Computed values

r2SCAN gives As2Ga4PSb [No. 82] an elastic stiffness c13 of 48.93 GPa, an elastic stiffness c33 of 114.2 GPa, an elastic stiffness c44 of 55.98 GPa, a Poisson's ratio (Voigt–Reuss–Hill average) of 0.235, an estimated Vickers hardness (empirical correlation) of 6.841 GPa and a speed of sound (longitudinal, polycrystalline) of 5.044 km s⁻¹.

PBEsol gives the La-Pt-Al compound LaPt2Al [No. 166] an elastic stiffness c13 of 84.36 GPa, an elastic stiffness c33 of 134.1 GPa, an elastic stiffness c44 of 30.64 GPa, an intraband plasma frequency ωp (isotropic average) of 5.074 eV, an intraband plasma frequency ωp (E ∥ ab) of 5.485 eV and a c-axis Drude plasma frequency of 4.133 eV.

PBEsol gives MgIn2GeN4 [I-42m] an elastic stiffness c13 of 122.6 GPa, an elastic stiffness c33 of 175.6 GPa, an elastic stiffness c44 of 100.4 GPa, a Poisson's ratio (Voigt–Reuss–Hill average) of 0.303, a speed of sound (longitudinal, polycrystalline) of 6.273 km s⁻¹ and a shear sound speed (polycrystalline) of 3.337 km s⁻¹.

LDA gives LaGaAl [P-6m2] an elastic stiffness c13 of 42.24 GPa, an elastic stiffness c33 of 97.85 GPa, an elastic stiffness c44 of 61.56 GPa, a Poisson's ratio (Voigt–Reuss–Hill average) of 0.198, a speed of sound (longitudinal, polycrystalline) of 5.121 km s⁻¹ and a shear sound speed (polycrystalline) of 3.144 km s⁻¹.

SG4 predicts that cadmium hafnium nitride (CdHfN2) [No. 141] has an elastic stiffness c13 of 137.5 GPa, an elastic stiffness c33 of 207.1 GPa, an elastic stiffness c44 of 102.0 GPa, a Poisson's ratio (Voigt–Reuss–Hill average) of 0.290, a speed of sound (longitudinal, polycrystalline) of 5.472 km s⁻¹ and a shear sound speed (polycrystalline) of 2.973 km s⁻¹.

HSE06 predicts that the Ir-Cu-Ga compound IrCu2Ga [No. 123] has an elastic stiffness c13 of 134.6 GPa, an elastic stiffness c33 of 252.6 GPa, an elastic stiffness c44 of 101.7 GPa, a Poisson's ratio (Voigt–Reuss–Hill average) of 0.313, a speed of sound (longitudinal, polycrystalline) of 4.850 km s⁻¹ and a shear sound speed (polycrystalline) of 2.530 km s⁻¹.

PBEsol predicts that C5PbSi4 [No. 82] has an elastic stiffness c13 of 123.9 GPa, an elastic stiffness c33 of 337.7 GPa, an elastic stiffness c44 of 195.5 GPa, a Poisson's ratio (Voigt–Reuss–Hill average) of 0.190, a speed of sound (longitudinal, polycrystalline) of 8.515 km s⁻¹ and a shear sound speed (polycrystalline) of 5.267 km s⁻¹.

PBEsol gives ScNb2Mn3 [P4/mmm] an elastic stiffness c13 of 92.65 GPa, an elastic stiffness c33 of 311.4 GPa, an elastic stiffness c44 of 46.02 GPa, a largest single-site spin moment (m_max) of 0.608 μB, a Poisson's ratio (Voigt–Reuss–Hill average) of 0.326 and a speed of sound (longitudinal, polycrystalline) of 5.913 km s⁻¹.